MgO (space group Fm-3m), B on Mg's site next to interstitial H, charge 0, C3v symmetry by r²SCAN -> bond length B-H (at the defect) 1.137 Å, net spin moment 0 μB